Simulation summary

Crystal	Symmetry	Case	Functional	Shortest Cu–Te bond length, q = +1 [angstrom]	Shortest Cu–Cd bond length, q = -1 [angstrom]
Mg₃CdTe₄	P4̄3m, #215	copper interstitial, atomically ordered alloy	DD-RSH-CAM	2.73	2.54